Calculated properties

| Crystal | Space group | System | Theory | Remark | Result |
|---|---|---|---|---|---|
| rhombohedral Cu7Ag3 | #166 | Mg replacing Ag (Mg_Ag) (next to 9 Ag and 3 Cu), with 11.1% magnesium | GGA-PBEsol | - | electronic density of states near the Fermi level (within about 0.4 eV) 0.296 states/eV per atom |
| trigonal In2PtMg6 | #157 | Ga replacing In (Ga_In), 1 out of 12 | mBEEF | - | electronic density of states near the Fermi level (within about 0.4 eV) 0.352 states/eV per atom |
| tetragonal AlRh3La2Si4 | #115 | neutral Rh vacancy (V_Rh) (5-fold site), 30 atoms per supercell | r²SCAN | - | electronic density of states near the Fermi level (within about 0.4 eV) 0.464 states/eV per atom |
| RuPdAs | F-43m | - | MS0 | - | electronic density of states near the Fermi level (within about 0.4 eV) 0.452 states/eV per atom |
| orthorhombic Zn2PdMg5 | #69 | neutral Pd vacancy (V_Pd), 32 atoms per supercell | LDA | - | electronic density of states near the Fermi level (within about 0.4 eV) 0.315 states/eV per atom |
| BaCaIr2N2 | P-4m2 | - | r2SCAN+D3(BJ)-ATM+SOC | - | electronic density of states near the Fermi level (within about 0.4 eV) 0.318 states/eV per atom |
| monoclinic Al7Ag5 | #10 | Sn replacing Al (Sn_Al) (next to 7 Ag and 5 Al), 1 out of 14 | r2SCAN+rVV10 | - | electronic density of states near the Fermi level (within about 0.4 eV) 0.305 states/eV per atom |
| monoclinic AgNiLa2 | #11 | - | GGA-PBEsol | - | electronic density of states near the Fermi level (within about 0.4 eV) 0.903 states/eV per atom |
| hexagonal Co13Rh3 | #187 | Mn replacing Rh (Mn_Rh) (site 1 of 2), 1 out of 9 | r2SCAN+rVV10 | - | electronic density of states near the Fermi level (within about 0.4 eV) 0.789 states/eV per atom; near-EF spin polarization -63.36 %; total magnetic moment per cell 83.93 μB; highest spin moment of any atom 3.559 μB |
| SrPdP | I41md | O substituting for P, 1 in 10 | HSE06 | - | electronic density of states near the Fermi level (within about 0.4 eV) 0.331 states/eV per atom |
| cubic Zr2Hf6N | #225 | neutral Zr vacancy (V_Zr), 36 atoms per supercell | TPSS | - | electronic density of states near the Fermi level (within about 0.4 eV) 1.062 states/eV per atom |
| cubic Cr2Ti | #227 | As replacing Cr (As_Cr), 1 out of 16 | r2SCAN+rVV10 | doubtful: the average over energy may be far from the value at the Fermi level itself, and can even change the other way | electronic density of states near the Fermi level (within about 0.4 eV) 0.703 states/eV per atom |
| tetragonal Pd2Mo | #139 | neutral interstitial O (O_i), 27 atoms per supercell | HSE06 | - | electronic density of states near the Fermi level (within about 0.4 eV) 0.585 states/eV per atom |
| trigonal TaHf2S5Te | #156 | Ti replacing Hf (Ti_Hf) (6-fold site), 1 out of 8 | rVV10 | doubtful | electronic density of states near the Fermi level (within about 0.4 eV) 0.408 states/eV per atom |
| 2H-tantalum disulfide | - | Si replacing S (Si_S), 1 out of 16 | vdW-DF2 | - | electronic density of states near the Fermi level (within about 0.4 eV) 0.658 states/eV per atom |
| rhombohedral Bi6In8Mg | #148 | neutral In vacancy (V_In) (11-fold site), 30 atoms per supercell | BEEF-vdW | - | electronic density of states near the Fermi level (within about 0.4 eV) 0.406 states/eV per atom |
| SnPtGe | F-43m | neutral Sn vacancy, 24-atom cell | AM05 | - | electronic density of states near the Fermi level (within about 0.4 eV) 0.369 states/eV per atom |
| Mg3HfPd4 | P4/mmm | neutral Hf vacancy, 32-atom cell | r2SCAN+rVV10 | - | electronic density of states near the Fermi level (within about 0.4 eV) 0.426 states/eV per atom |
| Ti4N | Cmmm | C substituting for N, 1 in 6 | HSE06 | - | electronic density of states near the Fermi level (within about 0.4 eV) 0.428 states/eV per atom |
| tetragonal SnTiZr2 | #123 | Ta replacing Zr (Ta_Zr), 1 out of 16 | HSE12 | - | electronic density of states near the Fermi level (within about 0.4 eV) 0.773 states/eV per atom |
| Sc6Sn2Si | P31m | - | HISS | - | electronic density of states near the Fermi level (within about 0.4 eV) 0.715 states/eV per atom |
| orthorhombic ordered Hf0.5Ti0.5Te2 | #74 | - | r²SCAN | - | electronic density of states near the Fermi level (within about 0.4 eV) 0.349 states/eV per atom |
| monoclinic Ni4MnSi4Ge2 | #5 | - | LDA | - | electronic density of states near the Fermi level (within about 0.4 eV) 0.446 states/eV per atom; near-EF spin polarization -17.15 %; highest spin moment of any atom 3.412 μB |
| monoclinic Al5CuTi | #8 | - | GGA-PBEsol | - | electronic density of states near the Fermi level (within about 0.4 eV) 0.576 states/eV per atom |
| monoclinic Ga2PdLaSi | #5 | Ni replacing Si (Ni_Si), 1 out of 5 | r²SCAN | - | electronic density of states near the Fermi level (within about 0.4 eV) 0.376 states/eV per atom |
| tetragonal Ga3Cu4PtY2 | #115 | La replacing Y (La_Y), 1 out of 8 | r2SCAN+SOC | - | electronic density of states near the Fermi level (within about 0.4 eV) 0.498 states/eV per atom |
| cubic Hf6ScN8 | #225 | neutral Hf vacancy (V_Hf), 30 atoms per supercell | r²SCAN | - | electronic density of states near the Fermi level (within about 0.4 eV) 0.088 states/eV per atom |
| Pt4SSe5Te2 | P3m1 | As substituting for Te (site 1 of 2), 1 in 6 | MS1 | - | electronic density of states near the Fermi level (within about 0.4 eV) 0.263 states/eV per atom |
| Ba4Zn6TlGaSn8 | I-42m | - | GGA-PBEsol | - | electronic density of states near the Fermi level (within about 0.4 eV) 0.279 states/eV per atom; highest Gamma-point phonon wavenumber of the calculated cell 189.2 cm-1; formation energy referenced to the P-4m2 phases of Ba2Zn3GaSn4 and Ba2Zn3TlSn4 -1.765 meV per atom |
| cubic GaZnIr2 | #225 | In replacing Ga (In_Ga), 1 out of 8 | TM | - | electronic density of states near the Fermi level (within about 0.4 eV) 0.314 states/eV per atom |
| rhombohedral Ni4SrO8 | #166 | - | GGA-PBEsol | - | electronic density of states near the Fermi level (within about 0.4 eV) 0.647 states/eV per atom; near-EF spin polarization 45.47 %; highest spin moment of any atom 0.990 μB |
| monoclinic PdBa4SeI2 | #10 | - | MS1 | - | electronic density of states near the Fermi level (within about 0.4 eV) 0.675 states/eV per atom |